With LAK on r2SCAN geometries, we obtain for a Zn atom (bonded to 4 O at 1.96 to 2.00 Å) in Ga-Zn-O in the amorphous phase (Ga:Zn at. ratio 1:2) (quenched sample no. 6, free of defects) (remark: such values missed their lab check; a learned potential made the glass) a C_Q(⁶⁷Zn) of -10.9 MHz.

Calculations on interstitially dissolved F in the subsurface region of Ti5Si3(0001) terminated by Si and Ti (areal fluorine concentration 2.1 nm⁻², lowest-energy configuration with the atom in the first 2.15 Å below the surface) with BEEF-vdW on rescaled rev-vdW-DF2 geometries (remark: the same calculation in rev-vdW-DF2 missed its lab check on pure metals; not fully relaxed) yield a ΔE_abs(F) vs. HF(g) − ½ H2(g) (< 0 exothermic) of -1.03 eV.

With PBE0-D3(BJ)//ωB97X-D3(BJ), we obtain for gaseous Ti(CF3)4 (name: tetrakis(trifluoromethyl)titanium) (remark: not checked against measurements; DFT may falsely share the charge between the ion's pieces) an IP_ad (cation is a complex of weakly interacting fragments) of 4.37 eV.

With PBEsol on HSE06 geometries, we obtain for the calcium-indium pair (CaGa–InGa) in beta-gallium oxide (charge 0, spin 1/2, on the Ga site with 6 O at a mean 2.00 Å and the Ga site with 6 O at a mean 2.00 Å, about C1 symmetry, nucleus: Ca with 6 O at 2.14 to 2.32 Å, part of the defect, 2.32 Å from the atom with the most spin) a ⁴³Ca nuclear quadrupole coupling constant of -3.49 MHz and a site spin magnetisation (Voronoi-cell integration) of -0.003 electrons.

Calculations on the Hf primary knock-on atom (PKA) in HfO2 (hafnium oxide) (m-phase baddeleyite, axes a < b < c, monoclinic angle 99°, bound to 7 O, 192-atom cell, 0 K, struck atom sent about 3° off [-100], 46° away from pointing at a bonded neighbour, impact parameter 0.9 Å relative to the O atom 3.4 Å in front, one simulation at a recoil energy of 46.9 eV) with RPBE on r2SCAN geometries (remark: not checked against measurements) yield a max. PE over trajectory frames (perfect lattice taken as zero) of 30.42 eV.

Calculations on a-In-Ga-Zn-O (In:Ga:Zn = 1:2:1) containing an H_i defect (mean across sites) with HSE06 (relaxed in HSE06) + transition-state theory with r2SCAN prefactors (remark: a learned potential made the glass; not checked against measurements; leaves out hops that are too fast for the theory, which lowers the mean) yield an order of magnitude (log10) of the per-second rate at which the proton moves to another O by its lowest-barrier hop at 400 °C, charge state +1 of 7.5.

Calculations on an N vacancy near the interface of SiO2 on Si3N4 (model 2) (6.3 Å into the amorphous Si3N4 from interface 2, at a site bonded to 3 Si) with HSE06 (remark: one site in one model; a metastable level; the glass itself may hold the carrier; the defect moves or rebonds away from this site; not converged with the cell's size; this method missed its lab check) yield a vertical transition level relative to the a-Si3N4 valence band maximum, q = -2 → -3 of 4.90 eV, a Franck-Condon relaxation energy in charge state -3 after the vertical transition from -2 of 0.94 eV, a vertical transition level relative to the a-Si3N4 valence band maximum, q = -3 → -2 of 2.77 eV, a Franck-Condon relaxation energy in charge state -2 after the vertical transition from -3 of 1.19 eV and a total mass-weighted displacement, -2/-3 of 2.1 amu^½ Å.

With rev-vdW-DF2//r2SCAN+rVV10, we obtain for the reaction Y* + 3 HCl(g) + 2 CH3CN(g) → Y vacancy holding 3 H + YCl3(CH3CN)2(g) at a top Y atom (originally bonded to 5 O) on (111)-oriented bixbyite Y2O3 with a clean surface (periodic surface cell, 1.94 nm² in area) (remark: not checked against measurements) an overall reaction energy per removed atom of -2.22 eV.

Calculations on a nitrogen interstitial (N_{i}) in cubic indium oxide (charge +2, spin 1/2, about C1 symmetry, nucleus: In with 6 O at 2.09 to 2.27 Å, 2.6 Å from the atom with the most spin) with DD-PBE0 on HSE06 geometries yield a NQCC of ¹¹⁵In of 287 MHz and a site spin magnetisation (Voronoi-cell integration) of 0.004 electrons.

Calculations on an O atom (bonded to 2 In and 1 Zn; to 3 In and 1 Zn without the defect; 1.72 Å from the defect) at an O vacancy (charge +2; the missing O was bonded to 2 In, 1 Ga and 1 Zn; nearest metals Zn at 2.3 Å, In at 2.5 Å, In at 2.7 Å, Ga at 2.9 Å and In at 3.1 Å) in amorphous In-Ga-Zn-O (In:Ga:Zn = 3:1:1) with r2SCAN (remark: not checked against measurements; a learned potential made the glass; without the cell's charged background, about 0.2 eV higher per unit of positive charge; with the core hole its sign may differ) yield an initial-state O 1s core-level binding energy shift relative to the O average in the defect-free film of 0.17 eV and an O 1s binding energy shift in the initial-state approximation, relative to the same atom without the defect of 0.28 eV.

Calculations on the reaction H2* → 2 H* on Al-terminated γ-TiAl(110) precovered with 7.3 I per nm² (slab area 1.37 × 10⁻¹⁴ cm² per cell) with RPBE//rev-vdW-DF2 (remark: not checked against measurements; the surface itself rearranges; the layer rearranges into a lower form than its reference; an adsorbed state may be short-lived; the search may have missed a lower arrangement of the layer; may include a further rebuilding of the surface) yield a reaction energy relative to isolated adsorbed species, without coadsorbate interactions of -1.45 eV.

Calculations on a gold interstitial (Au_{i}) in trigonal tellurium with HSE06 yield a closest gold–tellurium distance, charge state +1 of 2.59 Å.

With r2SCAN+rVV10, we obtain for rutile TiO2 with 1 Ti replaced by Y and 1 by P in a supercell of 16 formula units (most stable configuration found, cell and ions fully relaxed, P1 symmetry, ideal rutile axes (a ≤ b)) (remark: this method missed its lab check; the rutile cell can't hold a distortion that may lower it; the cell is polar, so this may be a frozen ferroelectric's response; undoped rutile TiO2 comes out much too soft) a soft-mode frequency along the a axis of 63 cm^-1, a soft TO mode frequency for E ∥ b of 59 cm^-1, an ω_soft (E ∥ c) of 59 cm^-1, a Δε_soft/ε_ion along a of 0.35, a soft-mode fraction of the ionic dielectric constant along b of 0.12 and a soft-mode fraction of the ionic dielectric tensor component ε_ion,cc of 0.63.

With rev-vdW-DF2//r2SCAN+rVV10, we obtain for the reaction OH(surface) + HBr(g) → Br(surface) + H2O(g) on hydroxylated rutile SnO2 (110) surface (4.7 terminal OH/nm², 4.7 bridging OH/nm²) after Br substitution of 4.7 OH/nm² (periodic surface cell, 1.29 nm² in area) (remark: not checked against measurements; sensitive to the slab's thickness) an integral reaction energy at this coverage, averaged from zero coverage of -0.27 eV and a mean differential reaction energy over the coverage step from 2.3 per nm² to this coverage of -0.13 eV.

With r2SCAN on PBEsol geometries, we obtain for random substitution of hafnium by copper in HfN (hafnium nitride) (Fm-3m, #225) (Hf-site fraction 24%, overall site fraction 12.0/100) (remark: the lattice partly rebuilt itself on relaxing; not fully relaxed) an electronic density of states at the Fermi energy, N(E_F) of 0.14 states/(eV atom).

Calculations on an O atom (bonded to 2 In and 2 Zn; 2.93 Å from the defect) at an O vacancy (charge 0; the missing O was bonded to 1 In and 3 Zn; nearest metals Zn at 1.3 Å, Zn at 1.5 Å, Zn at 2.1 Å, In at 2.6 Å and In at 3.4 Å) in In-Zn-O in the amorphous phase (In:Zn at. ratio 1:5) with r2SCAN (remark: not checked against measurements; a learned potential made the glass; includes a lasting rearrangement of the glass; with the core hole its sign may differ) yield an initial-state O 1s core-level binding energy shift relative to the O average in the defect-free film of 0.40 eV and an O 1s binding energy shift in the initial-state approximation, relative to the same atom without the defect of 0.09 eV.